Computed values

Q: What does PBEsol on r2SCAN geometries give for the γ-line for a rigid shift of 1/6[11-2] on the (111) plane of Si (silicon) (Fd-3m, No. 227) (glide-set plane neighbouring an intrinsic fault, as for twin growth) (remark: not checked against measurements)?
A: The γus (normal relaxation only, referenced to perfect crystal) is 1768 mJ/m² and the generalized stacking fault energy (GSFE) at the end of the slip path, referenced to the perfect crystal, relaxed only normal to the fault plane is 19.7 mJ/m².

Task: estimate the r2SCAN-D4//PBE0-D3(BJ) result for the gas-phase reaction MoEt6 → MoEt5 + Et.
Answer: bond dissociation enthalpy, ΔH_298 71.7 kJ/mol

Q: What does vdW-DF2 give for SiF2 adsorbed at the bare (110) facet of RuAl (undissociated, 1.00 molecules/nm²)?
A: The shortest Si(adsorbate)-Ru(surface) bond length is 2.42 Å.

Q: What does r2SCAN with a full core hole give for an O atom (neighbours Ga at 1.92 Å (which has 5 O), Zn at 1.98 Å (5 O), Zn at 2.02 Å (4 O), In at 2.24 Å (6 O)) in glassy InGaZnO4 (quenched structure 7 without defects, reorganized into a lower-energy form, spectrum broadened by 1 eV, energy scale aligned using the measured ZnO peak) (remark: such values missed their lab check; a learned potential made the glass)?
A: The O K-edge onset energy (σ = 0.25 Mb) is 532.12 eV, the O K-edge absorption centroid position in the 528–548 eV window is 538.80 eV, the oxygen K-edge absorption peak energy (1st of 3 peaks) is 534.7 eV, the hν at the 2nd of 3 O K-edge absorption maxima is 538.5 eV and the O K-edge XANES peak position (peak 3 of 3) is 541.3 eV.

Task: estimate the PBEsol on rescaled r2SCAN geometries result for the interstitial C-C pair in Rh (rhodium metal) (Fm-3m, No. 225) (108-atom host supercell, solutes separated by 4.67 Å, no host atom adjacent to both, 6 rhodium atoms around each carbon) (remark: not checked against measurements).
Answer: binding energy Eb (positive values indicate an attractive interaction) -0.031 eV

Q: What does r2SCAN+rVV10 give for N2H4 on AlN(0001) terminated by a 3:1 mix of NH2 and NH3 on the top Al atoms (undissociated, 1.00 molecules/nm²) (remark: not checked against measurements; the slab has an unscreened polarization field)?
A: The binding energy to the surface (negative if bound) is -0.39 eV.

Q: What does CCSD(T)//ωB97X-D3(BJ) give for the gas-phase dissociative ionization e⁻ + PHMe2 → PHMe + CH3⁺ + 2 e⁻ (remark: not checked against measurements)?
A: The 0 K thermochemical limit for the reaction is 12.85 eV.

Q: What does r2SCAN+rVV10 with PBEsol's Born charges and ε∞ give for BaTiO3 (perovskite) ((001) film at +1% biaxial strain, space group Amm2, pseudocubic axes a ≤ b, single domain at 0 K and fixed strain) (remark: this method missed its lab check; a very soft mode makes the permittivity uncertain normal to the film; functionals disagree over twofold along one direction; the cell is polar, so this may be a frozen ferroelectric's response)?
A: The lowest principal static dielectric constant is 24.0, the middle principal value of the diagonalised static permittivity tensor is 40.9 and the maximum principal static relative permittivity is 1380.

Task: estimate the r2SCAN+rVV10 result for AlCl3 on GaN(0001) terminated by a 3:1 mix of NH2 and NH3 on the top Ga atoms (undissociated, 0.95 molecules/nm²) (remark: the slab has an unscreened polarization field).
Answer: shortest Al(adsorbate)-N(surface) bond length 1.96 Å, shortest N-H···Cl hydrogen bond length, from surface H to acceptor Cl 2.43 Å and largest change in Al-Cl bond length on adsorption 0.079 Å

Q: What does transition-state theory on rev-vdW-DF2//r2SCAN+rVV10 give for tetrakis(dimethylamido)hafnium adsorbed on a full inhibitor layer of HCOOH (bound by HCOOH → CHO2* + ½ H2; 6.7 per nm²), less one molecule per cell, on clean Cu(111) surface (A = 1.48 nm² per cell) (remark: not checked against measurements; the inhibitors move aside, over an unknown barrier; with estimated vibrations)?
A: The Ea(molecular desorption, 250 °C) in the Arrhenius rate law is 1.25 eV, the log10 of the rate coefficient for molecular desorption in s⁻¹ at 150 °C is 7.4, the log10 of the rate coefficient for molecular desorption in s⁻¹ at 250 °C is 10.3 and the log10 of the rate coefficient for molecular desorption in s⁻¹ at 350 °C is 12.2.

Q: What does HSE06 give for a vacant O site with 2 of the surrounding O atoms replaced by 2 N near the SiO2/InGaZnO4 interface (both amorphous, model 2) (a-InGaZnO4 side of interface 1, d = 6.6 Å) (remark: one site in one model; the defect moves or rebonds away from this site)?
A: The net spin moment, q = +2 is 0.00 μB.

Q: What does rev-vdW-DF2 give for the reaction Ru(cod)(CO)2* → Ru(cod)(CO)* + CO* on Ru(0001) (cod: 1,5-cyclooctadiene)?
A: The length of the breaking Ru-C bond in the transition state is 2.83 Å, the magnitude of the TS imaginary frequency with the slab atoms held fixed is 35 cm⁻¹, the net QTAIM charge on the adsorbate in the transition state is -0.35 e and the E_ZPE(TS) − E_ZPE(IS) is -0.04 eV.

Task: estimate the G0W0 from r2SCAN + r2SCAN relaxation energies result for interstitial As in α-Al2O3 (R-3c) (remark: a lower state may be missing; the guest may have taken a host atom's site; the host's gap may be too narrow; not converged with the cell's size; not checked against measurements).
Answer: (−1/−3) defect level above the top of the valence band 6.77 eV

Q: What does PBEsol give for Co on the Si site at the Σ11 (113)[1-10] symmetric tilt grain boundary of fluorite-structured CoSi2 (solute coverage of 1.07 nm⁻²) (remark: not checked against measurements)?
A: The E_seg (best site, relative to the matching site in bulk CoSi2, negative if bound) is -1.23 eV.

Task: estimate the r²SCAN result for a Zn atom (bonded to 4 O; 3.15 Å from the defect) at an O vacancy (charge 0; the missing O was bonded to 4 In; nearest metals In at 1.9 Å, In at 2.2 Å, In at 2.6 Å, In at 2.7 Å and Zn at 3.2 Å) in amorphous phase of In-Ga-Zn-O with 2:1:1 cation stoichiometry (remark: such values missed their lab check; a learned potential made the glass; the sign means little, as η is near 1).
Answer: nuclear quadrupole coupling constant C_Q of ⁶⁷Zn 27.2 MHz and quadrupolar asymmetry parameter ηQ 0.93

Q: What does PBE0-D3(BJ)//ωB97X-D3(BJ) give for an intermediate of the gas-phase ligand exchange Rh(Me-amd)(CO)2 + BH3 → RhH(CO)2 + BH2N(C(CH3)(NCH3))(CH3) (singlet, with both the old and the new bonds; Me-amd: N,N'-dimethylacetamidinate) (remark: not checked against measurements)?
A: The H − H(separated reactants) at 298 K is -239.9 kJ/mol.